DFT results

| Formula | Case | Functional | Result |
|---|---|---|---|
| C-alloyed polar Pca2₁ Hf0.5Zr0.5O2 with C on 6.25% of cation sites | relaxed lattice parameters and positions (zero stress), one Hf15Zr15C2O64 SQS, no configurational averaging | r2SCAN+rVV10 | effective coordination of C atoms 3.0; d_mean(C), bond length 1.289 Å; effective coordination of Hf atoms 6.6; d_mean(Hf), bond length 2.129 Å; effective coordination of Zr atoms 6.6; d_mean(Zr), bond length 2.138 Å |
| antipolar Pbca phase of ZrO2 with 12.5% C substitution on the cation sublattice | relaxed lattice parameters and positions (zero stress), one Zr28C4O64 SQS, no configurational averaging | r2SCAN+rVV10 | effective coordination of C atoms 2.9; d_mean(C), bond length 1.285 Å; effective coordination of Zr atoms 6.2; d_mean(Zr), bond length 2.128 Å; effective coordination of O atoms 2.7; d_mean(O), bond length 1.961 Å |
| h-BN-like bulk AlN (layers kept flat) with 4.17% cation-site Hf and 4.17% anion-site C substitution | relaxed lattice parameters and positions (zero stress), one Al46Hf2C2N46 SQS, no configurational averaging | r2SCAN+rVV10 | effective coordination of C atoms 4.8; d_mean(C), bond length 1.982 Å |
| antipolar Pbca phase of HfO2 with 12.5% C substitution on the cation sublattice | relaxed lattice parameters and positions (zero stress), one Hf28C4O64 SQS, no configurational averaging | r2SCAN+rVV10 | effective coordination of C atoms 3.0; d_mean(C), bond length 1.288 Å; effective coordination of Hf atoms 6.4; d_mean(Hf), bond length 2.119 Å; effective coordination of O atoms 2.8; d_mean(O), bond length 1.957 Å |